Computed values

SiC (F-43m), Si-site W at the Si core of the 90° Lomer dislocation, Burgers vector 1/2⟨110⟩, line along ⟨110⟩, glide plane (001), core structure: 5/7 ring, one defect per 12.3 Å of line by dielectric-dependent r2SCAN hybrid on r2SCAN geometries (remark: the same calculation in r2SCAN missed its lab check in Si; the crystal between the cell's cores is strongly sheared) → defect–dislocation binding energy at midgap EF, q = +2 at the core and q = +1 in the bulk, positive for attraction 1.41 eV
GaSb (F-43m), interstitial Zn at the Sb core of the 30° Shockley partial, Burgers vector 1/6⟨112⟩, line along ⟨110⟩, glide plane (111), core structure: glide set, with its core atoms paired along the line, one defect per 17.3 Å of line by dielectric-dependent r2SCAN hybrid on r2SCAN geometries (remark: the same calculation in r2SCAN missed its lab check in Si; an electronic state is unsure) → defect–dislocation interaction energy at defect charge q = 0, with attraction counted as positive 1.16 eV
GaAs (F-43m), Cr substituting for Ga at an undissociated screw dislocation, Burgers vector 1/2⟨110⟩, line along ⟨110⟩, core structure: glide set, reconstructed with a double period, one defect per 16.0 Å of line by DFT (r2SCAN) (remark: this method missed its lab check in Si) → defect–dislocation binding energy at EF = EV + 0.14 eV, positive for attraction 0.78 eV, defect–dislocation binding energy at EF = EV + 0.79 eV, positive for attraction 1.08 eV
Si (Fd-3m), zirconium replacing silicon at the Shockley partial of 30° character, Burgers vector 1/6⟨112⟩, line along ⟨110⟩, glide plane (111), core structure: glide set, with its core atoms paired along the line, one defect per 15.4 Å of line by dielectric-dependent r2SCAN hybrid on r2SCAN geometries (remark: the same calculation in r2SCAN missed its lab check) → defect–dislocation interaction energy at defect charge q = 0, with attraction counted as positive 1.17 eV
C (Fd-3m), B on C's site at the perfect 60° dislocation, Burgers vector 1/2⟨110⟩, line along ⟨110⟩, glide plane (111), core structure: glide set, with a 5/7 ring and its core atoms paired along the line, one defect per 10.1 Å of line by DFT (r2SCAN) (remark: this method missed its lab check in Si) → defect–dislocation binding energy at EF = EV + 0.06 eV, positive for attraction 1.38 eV, defect–dislocation binding energy at EF = EV + 3.38 eV, positive for attraction 1.38 eV
InP (F-43m), substitutional Ga on the In site at the P-core 90° Shockley partial, Burgers vector 1/6⟨112⟩, line along ⟨110⟩, glide plane (111), core structure: glide set, with the double-period reconstruction, one defect per 16.7 Å of line by dielectric-dependent r2SCAN hybrid on r2SCAN geometries (remark: the same calculation in r2SCAN missed its lab check in Si) → defect–dislocation interaction energy at defect charge q = 0, with attraction counted as positive 0.19 eV